formula	space group	system	theory	remark	result
MgZn₂P₂	P3̄m1	electron transport	r2SCAN + SOC	The undoped crystal's own electrons and holes change the coefficient by 10 μV/K or more up to 10¹⁸ per cm³ at 900 K, and the second set's often at heavier doping and lower temperature too. Those values hang on the gap, and on giving electrons and holes the same relaxation time. r2SCAN usually makes a gap too narrow. HSE06 gives these bands a gap of 1.22 eV	maximum power factor per unit relaxation time (PF/τ) for Seebeck magnitudes ≥ 100 μV/K at 300 K 14 ×10¹⁰ W/(m K² s)
BeSiAsP	Cc	-	DFT-r2SCAN	-	F_vib(50 K) 64 meV atom⁻¹; F_vib(100 K) 62 meV atom⁻¹; F_vib(200 K) 54 meV atom⁻¹; F_vib(298 K) 38 meV atom⁻¹; F_vib(600 K) -49 meV atom⁻¹; F_vib(1000 K) -219 meV atom⁻¹
BaRuCl₆	C2/c	-	r2SCAN+rVV10	-	heat capacity per unit mass at constant volume and 298 K 0.412 kJ/(kg K)
AsS₂	C2	at a temperature of 300 K	r2SCAN+rVV10	-	median phonon MFP for thermal transport 14 nm; v_median of heat-carrying phonons 1.9 km s⁻¹; median lifetime of the phonons responsible for heat conduction 6.3 ps
lithium pyrosilicate	P4̄2₁m	-	DFT-r2SCAN	without LO-TO splitting	highest optical phonon frequency at Γ 1065 1/cm
Ca₂PN₃	Cmce	at a temperature of 600 K	DFT-r2SCAN	-	percentage ratio of third-order to harmonic forces under classical thermal sampling 19; Γ_4ph as a percentage of Γ_total for heat-carrying phonons 12; percentage contribution of tunneling to thermal conductivity 17
SrRuN3	P2/m	at 300 K	DFT-r2SCAN	-	percentage ratio of third-order to harmonic forces under classical thermal sampling 18; Γ_4ph as a percentage of Γ_total for heat-carrying phonons 8; percentage contribution of tunneling to thermal conductivity 5
SrCa₂O₃	P3̄m1	-	DFT-r2SCAN	-	heat capacity per unit mass at constant volume and 298 K 0.597 kJ/(kg K)